First-principles data

CoRuO4 (Pnc2) | r2SCAN+U | shortest Ru–O bond length 1.88 angstrom | shortest Co–O bond length 1.97 angstrom
CsFeInF6 (C2) | r2SCAN+U | shortest Fe–F bond length 2.07 angstrom | shortest In–F bond length 2.08 angstrom | shortest Cs–F bond length 3.01 angstrom
Sc5Co2Pd (I4/mcm) | r2SCAN | shortest Co–Co bond length 2.20 angstrom | shortest Sc–Co bond length 2.68 angstrom | shortest Sc–Pd bond length 2.87 angstrom
Rh(NH3)3Cl3 (P21/m) | r2SCAN+rVV10 | shortest N–H bond length 1.02 angstrom | shortest Rh–N bond length 2.05 angstrom | shortest Rh–Cl bond length 2.37 angstrom
C5H3ClCuN2O2 (Pc) | r2SCAN+rVV10 | shortest C–H bond length 1.08 angstrom | shortest C–O bond length 1.24 angstrom | shortest C–N bond length 1.33 angstrom | shortest Cu–O bond length 1.95 angstrom | shortest Cu–Cl bond length 2.22 angstrom
ScRhAuZn (I-4m2) | r2SCAN | shortest Rh–Zn bond length 2.78 angstrom | shortest Sc–Au bond length 2.78 angstrom | shortest Sc–Rh bond length 2.78 angstrom
EuVSiO5 (P-1) | r2SCAN+U | shortest Si–O bond length 1.63 angstrom | shortest V–O bond length 1.79 angstrom | shortest Eu–O bond length 2.36 angstrom
Hg3PF6 (P-31m) | r2SCAN | shortest P–F bond length 1.62 angstrom | shortest Hg–Hg bond length 2.95 angstrom
Hf2CrPd (P4/mmm) | r2SCAN | shortest Hf–Cr bond length 2.79 angstrom | shortest Hf–Pd bond length 2.87 angstrom
ZnInGa5 (P4/mmm) | r2SCAN | shortest Ga–Ga bond length 2.84 angstrom | shortest Zn–Ga bond length 2.84 angstrom | shortest In–Ga bond length 2.96 angstrom
GeH3Cl (Cmc21) | r2SCAN+rVV10 | shortest Ge–H bond length 1.51 angstrom | shortest Ge–Cl bond length 2.21 angstrom
Ba6Rh2PtAg (R3) | r2SCAN | shortest Ba–Rh bond length 3.00 angstrom | shortest Ba–Pt bond length 3.14 angstrom | shortest Ba–Ag bond length 3.35 angstrom